Computed values

Calculations on the (10-17) surface of Co7Pt6 in R-3m with r2SCAN yield a surface energy γ of 2.03 J m⁻².
Calculations on the (103) surface of GaGe2 in I41/amd with r2SCAN yield a surface energy γ of 0.66 J m⁻².
Calculations on the (2-1-11) surface of SrBi2O6 in No. 162 with r2SCAN+rVV10 yield a surface energy γ of 0.97 J m⁻².
With r2SCAN+U, we obtain for the (001) surface of K2Mn3Fe2O10 in No. 12 (remark: may be polar) a surface energy γ of 1.11 J m⁻².
Calculations on the (201) surface of actinium oxide in No. 12 with PBEsol yield a surface energy γ of 0.76 J m⁻².
With r2SCAN+rVV10, we obtain for the (211) surface of WMo2Sb4AsTe2 in No. 139 a surface energy γ of 1.28 J m⁻².
Calculations on the (10-13) surface of CsCu3Se3 in No. 193 with r2SCAN+rVV10 (remark: perhaps lowered by a distortion) yield a surface energy γ of 0.19 J m⁻².
With r2SCAN+D4, we obtain for the (001) surface of ScTeI in No. 59 a surface energy γ of 0.10 J m⁻².
Calculations on the (001) surface of CdIn in No. 129 with r2SCAN+rVV10 yield a surface energy γ of 0.51 J m⁻².
Calculations on the (100) surface of Ba9La2Ti12O36 in No. 8 with r2SCAN yield a surface energy γ of 0.98 J m⁻².
Calculations on the (01-12) surface of Pt4Ge3SiTe4 in R3 with r2SCAN+rVV10 (remark: may be polar) yield a surface energy γ of 1.31 J m⁻².
With r2SCAN, we obtain for the (10-2) surface of Sc4TiTaMo4C10 in P2/m a surface energy γ of 2.32 J m⁻².
Calculations on the (001) surface of Sc3ZrN3 in Cm with PBEsol yield a surface energy γ of 1.96 J m⁻².
Calculations on the (104) surface of TaMo3 in No. 129 with r2SCAN yield a surface energy γ of 3.05 J m⁻².
Calculations on the (110) surface of ErWB4 in No. 55 with r2SCAN yield a surface energy γ of 2.81 J m⁻².
With r2SCAN, we obtain for the (11-21) surface of MoAl2 in No. 180 a surface energy γ of 1.60 J m⁻².
Calculations on the (110) surface of Na2NiF4 in No. 55 with r2SCAN yield a surface energy γ of 0.67 J m⁻².
With r2SCAN+rVV10, we obtain for the (100) surface of La4GeSe3 in No. 221 a surface energy γ of 0.76 J m⁻².
With r2SCAN+rVV10, we obtain for the (001) surface of Ga3OCl5 in P21/c a surface energy γ of 0.13 J m⁻².
With PBEsol, we obtain for the (111) surface of CsNbO2F2 in No. 7 a surface energy γ of 0.41 J m⁻².
With r2SCAN+rVV10, we obtain for the (111) surface of (C2H6)(CH4)(HCl)2(PCl2F) in No. 1 (remark: perhaps lowered by a distortion) a surface energy γ of 0.09 J m⁻².
With r2SCAN, we obtain for the (010) surface of DyTaN2 in No. 62 a surface energy γ of 2.18 J m⁻².
With r2SCAN, we obtain for the (110) surface of Be2SnGeP4 in I-4 a surface energy γ of 1.04 J m⁻².
With r2SCAN+rVV10, we obtain for the (210) surface of ordered K0.5Na0.5MgF3 in No. 225 a surface energy γ of 0.96 J m⁻².